Calculated properties

crystal; case; functional; remark; result
dissociation of adsorbed CH3CHCHC into CH2CHCHC* and H* on Si-terminated CoSi2(111); -; rev-vdW-DF2; -; "C-H distance in the transition state (breaking bond) 1.62 Å; magnitude of the transition state's imaginary frequency (rigid slab) 922 cm-1; net Bader charge on the adsorbate in the transition state -0.99 e; zero-point correction to the forward barrier -0.18 eV"
polar orthorhombic HfO2 (space group Pca2_1) with 3.12% of the cations replaced by Sc and 1.56% of the anions replaced by F; fully relaxed, single Hf31ScO63F SQS; r²SCAN; not checked against measurements; "Hill bulk modulus 220 GPa; Hill shear modulus 117 GPa"
m-zirconium oxide; O(i), charge +1, spin 1/2, about C1 symmetry, nucleus: O with 1 O at 1.36 Å and 3 Zr at 2.19 to 2.79 Å, part of the defect and with the most spin; DD-PBE0 on HSE06 geometries; "this charge is never the stable one; the sign means little, as η is near 1"; quadrupole coupling eQVzz/h of ¹⁷O 14.3 MHz
H2O on Ge(100)-(2×1) with each dimer atom capped by a single H; 0.78 intact molecules per nm²; RPA+rSE@PBEsol//r2SCAN+rVV10; not checked against measurements; adsorption energy (negative if bound) -0.26 eV